First-principles data

Fe6Pt4NiPd (space group I4/mmm, #139)
functional: EAM (force field)
v_t (polycrystal): 1.937 km/s
Debye temperature Θ_D from the average sound velocity: 278.6 K

Cu3In2FeS6 (space group C2, #5)
functional: PET-OMat-S (machine-learned potential)
remark: not the ground state
v_t (polycrystal): 2.339 km/s
Debye temperature Θ_D from the average sound velocity: 285.6 K

Hf5GeN8 (space group R-3m, #166)
functional: SevenNet-0 (machine-learned potential)
v_t (polycrystal): 2.742 km/s
Debye temperature Θ_D from the average sound velocity: 391.4 K

sodium pentasulfide (space group C2/m, #12)
functional: PBEsol
v_t (polycrystal): 2.111 km/s
Debye temperature Θ_D from the average sound velocity: 259.0 K